Calculations on Li3Y2BiSe6 [C2/m, #12] with r²SCAN yield an energy separation between the two highest valence bands of 0.04 eV.
Calculations on C6H5IO [P212121, #19] with r2SCAN+rVV10 yield an energy separation between the two highest valence bands of 0.00 eV.
Calculations on TiSeO3F2 [P21/c, #14] with r2SCAN+rVV10 yield an energy separation between the two highest valence bands of 0.00 eV.
With r²SCAN, we obtain for Sr4GeN4 [C2/c, #15] an energy separation between the two highest valence bands of 0.14 eV.
Calculations on C6H4N2S4 [P21/c, #14] with r2SCAN+rVV10 yield an energy separation between the two highest valence bands of 0.00 eV.
Calculations on KMgScCl6 [P-31c] with r2SCAN+rVV10 yield an energy separation between the two highest valence bands of 0.00 eV.
With r²SCAN, we obtain for Na2BiInS4 [P2/m, #10] an energy separation between the two highest valence bands of 0.73 eV.
With r²SCAN, we obtain for NaInCr2O8·2H2O [C2/m] an energy separation between the two highest valence bands of 0.06 eV.
Calculations on Cs4InBr5 [I4] with r2SCAN+rVV10 yield an energy separation between the two highest valence bands of 1.32 eV.
With r²SCAN, we obtain for Rb2GeO2S [P-1, #2] an energy separation between the two highest valence bands of 0.20 eV.
Calculations on RbNdGeS4 [P21/m] with r2SCAN+rVV10 yield an energy separation between the two highest valence bands of 0.20 eV.
Calculations on Al4GeS7 [Pmn21, #31] with r²SCAN yield an energy separation between the two highest valence bands of 0.00 eV.
With r2SCAN+rVV10, we obtain for K3YSb2Te6 [C2/m, #12] an energy separation between the two highest valence bands of 0.18 eV.
Calculations on CH6GeI3N3 [P21/c, #14] with r2SCAN+rVV10 yield an energy separation between the two highest valence bands of 0.00 eV.
With r2SCAN+rVV10, we obtain for BaAu2GeTe2S2 [C2] an energy separation between the two highest valence bands of 0.70 eV.
With r²SCAN, we obtain for Ag3In(PO4)2 [C2/m, #12] an energy separation between the two highest valence bands of 0.47 eV.